Within GGA-PBE, a (110) film of ScInN2 (about 9 Å thick ({100} on the underlying cubic axes), with Ga for the outermost Sc) (remark: doubtful) is found to have a density of states within about 0.2 eV of the Fermi level of 0.067 states/eV per atom.
ZrSnSe4 (space group P2/m) was studied in LDA, where its density of states within about 0.2 eV of the Fermi level equals 0.260 states/eV per atom.
Fe6Co5Ni (010) (space group Cmmm) (11.9 Å film) was studied in GGA-PBEsol, where its density of states within about 0.2 eV of the Fermi level equals 0.855 states/eV per atom, its spin polarisation near the Fermi level equals -61.48 % and its largest spin moment on one atom equals 2.863 μB.
Within r²SCAN, NbSiC2 (space group P6_3mc) is found to have a density of states within about 0.2 eV of the Fermi level of 0.389 states/eV per atom.